1. 4H-SiC(0001), with one H on each top Si atom, band of the symmetric Mo-O stretch of O bonded to Mo (one mode per cell) at the reacting site after the step Si-H* + MoO2Cl2 → Si-MoO2Cl* + HCl, 1.0 nm² cell: rev-vdW-DF2 (remark: the product may have lower forms) harmonic wavenumber 994 cm-1
2. amorphous In-Ga-Zn-O (In:Ga:Zn = 1:4:1), In atom (neighbours O at 2.13, 2.17, 2.20, 2.23, 2.29 and 2.44 Å; nearest metal Ga at 3.29 Å; 5.29 Å from the defect) at an O vacancy (charge +1; the missing O was bonded to 3 Ga; nearest metals Ga at 1.7 Å, Ga at 2.1 Å, Ga at 2.4 Å, Ga at 3.4 Å and In at 3.6 Å): DFT-r2SCAN (remark: a learned potential made the glass; this form is never the stable one in HSE06) net s spin on the atom (in its PAW sphere) 0.002 electrons, net p spin on the atom (in its PAW sphere) 0.001 electrons, net d spin on the atom (in its PAW sphere) 0.001 electrons
3. gaseous Si(CH3)3(N(C(CH3)(NCH3))(CH3)), 10 Pa in 100 Pa of N2: unimolecular rate theory on r²SCAN-D4//PBE0-D3(BJ) (remark: the same calculation in ωB97M-V missed its lab check on main-group rates; faster routes may be missing; a species has a lower, rearranged form) log10 of an upper bound on the total one-step unimolecular decomposition rate in s⁻¹ (100 °C) -21.5, log10 of an upper bound on the total one-step unimolecular decomposition rate in s⁻¹ (200 °C) -12.8, log10 of an upper bound on the total one-step unimolecular decomposition rate in s⁻¹ (300 °C) -7.1, log10 of an upper bound on the total one-step unimolecular decomposition rate in s⁻¹ (400 °C) -3.1, temperature at which an upper bound on the total one-step unimolecular decomposition rate reaches 0.01 s⁻¹ 435 °C
4. Ru(0001)-(2×2) with 0.25 ML of O in hcp sites, N atom (bonded to 2 C and Si) of intact adsorbed SiH3(NiPr2), coverage 0.99 per nm²: r²SCAN on r²SCAN+rVV10 geometries (remark: at best metastable, as a reacted form is lower) Bader charge of N (ground state) -1.54 e
5. nitrided SiO2 on Si(110), Si atom (bonded to 1 O at 1.61 Å, 1 N at 1.78 Å and 2 Si at 2.32 to 2.40 Å; 1.8 Å from the defect's centre; 0.7 Å into the Si from the interface) at an N dangling bond (backed by two Si) (charge +1; 0.2 Å into the Si from the interface) in a stack: r²SCAN ΔSCF on HSE06 geometries (remark: atoms' shifts narrowly missed their lab check; one small model of the interface; the defect has rebonded away from its first site; a final state kept from drawing electrons into an empty level; the frozen core made Si's shifts 12% too large in test molecules) core-level Si 2p binding-energy shift (relative to the same atom without the defect) 1.38 eV
6. gaseous Cr(CO)5(PH3): ωB97M-V//PBE0-D3(BJ) ground-state spin multiplicity 1
7. SnO2 (P42/mnm) with a substitutional bromine concentration of 1.7×10²¹ cm⁻³ (3.12% of the oxygen positions), periodic array of neutral dopants, at the undoped r2SCAN lattice, site symmetry m, no spin-orbit coupling: HSE06 on r²SCAN geometries (remark: this method missed its lab check; another form is close in energy, and other methods may prefer it) rise of the absorption edge (undoped host with as many electrons in rigid bands) 1.856 eV, optical effective mass (undoped host with as many electrons in rigid bands) 0.430 m_e, unscreened plasma energy (undoped host with as many electrons in rigid bands) 2.35 eV
8. Zn(C2H5)2 on Ir(111): r²SCAN+rVV10//rev-vdW-DF2 (remark: the same calculation in rev-vdW-DF2 missed its lab check; some starts fell apart, so it may be short-lived) adsorption energy (negative if bound) -2.52 eV, formation energy (against Zn(s), CH4(g) and H2(g)) 1.70 eV
9. WCl6 adsorbed on bare Co(0001), coverage 1.19 per nm², intact: r²SCAN+rVV10 (remark: this method missed its lab check; partly dissociated, with a bond stretched by over 18%; at best metastable, as a reacted form is lower in r2SCAN+rVV10) adsorption energy (negative if bound) -3.22 eV
10. amorphous In-Ga-Zn-O (In:Ga:Zn = 2:1:1), O atom (bonded to 1 In and 2 Ga; 2.79 Å from the defect) at an O vacancy (charge +2; the missing O was bonded to 1 In, 1 Ga and 2 Zn; nearest metals Zn at 1.9 Å, Ga at 2.0 Å, In at 2.0 Å, Zn at 2.7 Å and Zn at 3.7 Å): LAK on r²SCAN geometries (remark: such values missed their lab check; a learned potential made the glass; includes a lasting rearrangement of the glass) quadrupole coupling C_Q of ¹⁷O 4.82 MHz
11. tetragonal (P42/nmc) Hf0.5Zr0.5O2 with Y on 12.5% of the cation sites and Ta on 12.5% of the cation sites, stress-free, one quasi-random Hf12Zr12Y4Ta4O64 cell: r²SCAN+rVV10 (remark: this method missed its lab check) mean static permittivity (at fixed strain) 37.3, lowest principal static permittivity (at fixed strain) 22.8, middle principal static permittivity (at fixed strain) 42.0, highest principal static permittivity (at fixed strain) 47.1
12. gas-phase reaction Ir(C5Me5)(chd) → Ir(C5Me5) + chd, chd: 1,3-cyclohexadiene: r²SCAN-D4//PBE0-D3(BJ) (remark: not checked against measurements) bond dissociation enthalpy at 298 K 439.0 kJ/mol
13. single adatom of Mo on Ta(110) with one quarter of its top-layer sites taken by Pt: RPBE (remark: not checked against measurements; the added element's arrangement is assumed) hopping diffusion barrier in the easiest direction 1.322 eV, barrier for exchange with a surface atom 1.118 eV
14. cyclo[CCH(O)CH2CH2CCHCH2CH]* → cyclo[CCH(O)CH2CH2CCHCHCH]* + H* on Rh(211): r²SCAN+rVV10//rev-vdW-DF2 (remark: not checked against measurements; the slab's lower magnetic state isn't used) reaction energy (each species adsorbed separately) -0.74 eV
15. Al(CH3CH(CH2)CH3)I* → Al(CH3CH(CH2)CH3)* + I* on Al-terminated Al3Ti(110): harmonic transition-state theory on RPBE//rev-vdW-DF2 log10 of the forward rate constant in s⁻¹ (200 °C) 11.0, log10 of the forward rate constant in s⁻¹ (300 °C) 11.2, log10 of the forward rate constant in s⁻¹ (400 °C) 11.4, log10 of the backward rate constant in s⁻¹ (300 °C, per site at unit coverages) 11.4
16. the gas-phase reaction Ge(allyl)Me3 → GeMe3 + allyl: a collision-limit estimate on ωB97M(2)//PBE0-D3(BJ) (remark: not checked against measurements) log10 of an upper bound on the high-pressure rate constant in s⁻¹ (200 °C) -12.3, log10 of an upper bound on the high-pressure rate constant in s⁻¹ (300 °C) -6.9, log10 of an upper bound on the high-pressure rate constant in s⁻¹ (400 °C) -3.1
17. surface reaction SiClI2* → SiClI* + I* on the Ni-terminated δ-Ni2Si(100) surface (axes b < a < c): harmonic transition-state theory on rev-vdW-DF2 (remark: this method missed its lab check on barriers; a bond is so stretched that an adsorbate may be little more than its pieces; the path may not begin at the reactant's pose; no saddle was found on the path) log10 of the forward rate constant in s⁻¹ (200 °C) 12.3, log10 of the forward rate constant in s⁻¹ (300 °C) 12.5, log10 of the forward rate constant in s⁻¹ (400 °C) 12.7
18. iPrOH adsorbed on Si(100)-(2×1), with one OH and one H on each dimer, and every OH on the same side of the row, coverage 0.85 per nm², intact: r²SCAN+rVV10 (remark: not checked against measurements) adsorption energy (negative if bound) -0.85 eV
19. bare InP(110), C atom (in C2H6N; bonded to 3 H and N; one of 2 alike) of the adsorbed product of the step Hf(NMe2)4 → Hf(NMe2)3* + NMe2*, coverage 0.68 per nm²: r²SCAN ΔSCF on r²SCAN+rVV10 geometries (remark: not checked against measurements; the product may have lower forms) core-level C 1s binding-energy shift (relative to C bonded to 3 H and N in gaseous Hf(NMe2)4) -1.38 eV, initial-state part of the C 1s shift (relative to C bonded to 3 H and N in gaseous Hf(NMe2)4) 0.15 eV, final-state (screening) part of the C 1s shift (relative to C bonded to 3 H and N in gaseous Hf(NMe2)4) -1.53 eV
20. a shorted capacitor of tetragonal (P4mm) PbTiO3 (001) between Ni-ended NiAl(001) electrodes, 17 cation planes thick, ending in TiO2, CsCl-type NiAl strained to fit the film, abrupt single-domain model, planes counted from the interface that the polarization points away from: r²SCAN+rVV10 (remark: not checked against measurements) mean cation Bader charge in cation plane 13 2.30 e, mean cation Bader charge in cation plane 14 1.43 e, mean cation Bader charge in cation plane 15 2.28 e, mean cation Bader charge in cation plane 16 1.43 e, mean cation Bader charge in cation plane 17 2.02 e
21. dissociative electron capture by gaseous BiOCl to give BiO⁻ and atomic chlorine: CCSD(T)//ωB97X-D3(BJ) (remark: not checked against measurements) thermochemical threshold energy at 0 K 1.65 eV
22. freestanding Hf0.5Zr0.5O2 membrane with (011) faces and 8 cation layers, derived from the polar oIII polymorph (Pca2_1), polar axis c, Hf and Zr in alternate planes, 1×2 cell, with 3 × (OH⁻ added on the positive face and H⁺ added on the negative face) per 75 Å² cell: LDA on r²SCAN+rVV10 geometries (remark: not checked against measurements; it may have no barrier to the lower form; sensitive to the arrangement of H; only metastable) vacuum level at the polarization's positive face minus that at its negative face 0.03 eV
23. β-Si3N4(0001) with F and NH coverages of 6.0 and 6.0 nm⁻², respectively, reaction Si* + F* + Al(CH3)3(g) → Si(CH3)* + AlF(CH3)2(g) at a top Si atom (originally bonded to 3 N and 1 F), 1.50 nm² cell: RPBE//r²SCAN+rVV10 (remark: not checked against measurements) reaction energy of the ligand's uptake -0.28 eV
24. amorphous indium gallium oxide (1:1 In:Ga) with one O replaced by N, at an O site originally bonded to Ga at 1.85 Å, Ga at 1.88 Å, Ga at 2.04 Å: DFT-r2SCAN (remark: a learned potential made the glass; not checked against measurements, and a related check on crystals missed; the RPA puts such levels lower in energy; one site in one model) transition level below conduction band (+1/-1) 0.33 eV